Calculated properties

gas-phase reaction InCl2(NMe2) → InHCl2 + MeN=CH2; transition-state theory on ωB97M-V//PBE0-D3(BJ) (remark: not checked against measurements); log10 k_uni (s⁻¹) in the high-pressure limit at 200 °C -4.9; log10 k_uni (s⁻¹) in the high-pressure limit at 300 °C -1.7; log10 k_uni (s⁻¹) in the high-pressure limit at 400 °C 0.6
gas-phase reaction SnMe3(NiPr2) → SnHMe3 + iPrN=CMe2; transition-state theory on r2SCAN-D4//PBE0-D3(BJ) (remark: not checked against measurements); log10 k_uni (s⁻¹) in the high-pressure limit at 200 °C -10.6; log10 k_uni (s⁻¹) in the high-pressure limit at 300 °C -6.4; log10 k_uni (s⁻¹) in the high-pressure limit at 400 °C -3.5
gas-phase reaction V(NtBu)(OiPr)3 → V(NtBu)H(OiPr)2 + Me2CO; transition-state theory on ωB97M-V//PBE0-D3(BJ) (remark: not checked against measurements); log10 k_uni (s⁻¹) in the high-pressure limit at 200 °C -6.1; log10 k_uni (s⁻¹) in the high-pressure limit at 300 °C -2.6; log10 k_uni (s⁻¹) in the high-pressure limit at 400 °C -0.1
gas-phase reaction SiH2(NMe2)2 → Si(NMe2)2 + H2; transition-state theory on r2SCAN-D4//PBE0-D3(BJ) (remark: not checked against measurements); log10 k_uni (s⁻¹) in the high-pressure limit at 200 °C -18.2; log10 k_uni (s⁻¹) in the high-pressure limit at 300 °C -12.6; log10 k_uni (s⁻¹) in the high-pressure limit at 400 °C -8.7
the gas-phase reaction As(OEt)3 → AsH(OEt)2 + MeCHO; transition-state theory on PBE0-D3(BJ) (remark: not checked against measurements); log10 k_uni (s⁻¹) in the high-pressure limit at 200 °C -9.3; log10 k_uni (s⁻¹) in the high-pressure limit at 300 °C -5.4; log10 k_uni (s⁻¹) in the high-pressure limit at 400 °C -2.7
gas-phase reaction InMe2(NiPr2) → InHMe2 + iPrN=CMe2; transition-state theory on r2SCAN-D4//PBE0-D3(BJ) (remark: not checked against measurements); log10 k_uni (s⁻¹) in the high-pressure limit at 200 °C 1.2; log10 k_uni (s⁻¹) in the high-pressure limit at 300 °C 3.3; log10 k_uni (s⁻¹) in the high-pressure limit at 400 °C 4.8
gas-phase reaction TiCp(OiPr)3 → TiCp(OH)(OiPr)2 + propene; transition-state theory on ωB97M-V//PBE0-D3(BJ) (remark: not checked against measurements); log10 k_uni (s⁻¹) in the high-pressure limit at 200 °C -14.1; log10 k_uni (s⁻¹) in the high-pressure limit at 300 °C -9.3; log10 k_uni (s⁻¹) in the high-pressure limit at 400 °C -5.9
the gas-phase reaction Ti(OEt)4 → TiH(OEt)3 + MeCHO; transition-state theory on CCSD(T)//PBE0-D3(BJ) (remark: not checked against measurements; the saddle lies below the separated products); log10 k_uni (s⁻¹) in the high-pressure limit at 200 °C -10.2; log10 k_uni (s⁻¹) in the high-pressure limit at 300 °C -6.0; log10 k_uni (s⁻¹) in the high-pressure limit at 400 °C -3.1
gas-phase reaction BH2(SMe) → BH + MeSH; transition-state theory on CCSD(T)//PBE0-D3(BJ) (remark: not checked against measurements; the saddle lies below the separated products); log10 k_uni (s⁻¹) in the high-pressure limit at 200 °C -32.0; log10 k_uni (s⁻¹) in the high-pressure limit at 300 °C -24.0; log10 k_uni (s⁻¹) in the high-pressure limit at 400 °C -18.4
the gas-phase reaction Hf(NHtBu)4 → Hf(NH2)(NHtBu)3 + Me2C=CH2; transition-state theory on r2SCAN-D4//PBE0-D3(BJ) (remark: not checked against measurements); log10 k_uni (s⁻¹) in the high-pressure limit at 200 °C -17.7; log10 k_uni (s⁻¹) in the high-pressure limit at 300 °C -12.2; log10 k_uni (s⁻¹) in the high-pressure limit at 400 °C -8.4
gas-phase reaction SnH3(NEt2) → SnH2 + HNEt2; transition-state theory on r2SCAN-D4//PBE0-D3(BJ) (remark: not checked against measurements); log10 k_uni (s⁻¹) in the high-pressure limit at 200 °C -4.8; log10 k_uni (s⁻¹) in the high-pressure limit at 300 °C -1.7; log10 k_uni (s⁻¹) in the high-pressure limit at 400 °C 0.6
gas-phase reaction SbH2(NHMe) → SbH3 + HN=CH2; transition-state theory on CCSD(T)//PBE0-D3(BJ) (remark: not checked against measurements); log10 k_uni (s⁻¹) in the high-pressure limit at 200 °C -20.9; log10 k_uni (s⁻¹) in the high-pressure limit at 300 °C -15.0; log10 k_uni (s⁻¹) in the high-pressure limit at 400 °C -10.8